Simulation summary

r2SCAN+rVV10 run on TiMgCs₂Te₄ (Fddd) finished: theoretical band gap Eg = 1.36 eV
r2SCAN+U run on BiMnO₅P (P-1) finished: number of electrons in occupied 6s states per Bi atom = 1.7, band center ε_6s − E_VBM of occupied Bi states = -8.99 eV, number of electrons in occupied 6p states per Bi atom = 1.4, band center ε_6p − E_VBM of occupied Bi states = -4.54 eV, number of electrons in occupied 3d states per Mn atom = 5.2, band center ε_3d − E_VBM of occupied Mn states = -2.05 eV
DFT (r2SCAN) run on La3Rh2Cu2Ge4 (Immm) finished: first-neighbor distance r(Cu–Ge) = 2.40 Å, first-neighbor distance r(Rh–Ge) = 2.50 Å, first-neighbor distance r(La–Cu) = 3.21 Å, first-neighbor distance r(La–Ge) = 3.22 Å
DFT (r2SCAN) run on Hf3Pd2Si4 (C2/m) finished: first-neighbor distance r(Pd–Si) = 2.33 Å, first-neighbor distance r(Hf–Si) = 2.67 Å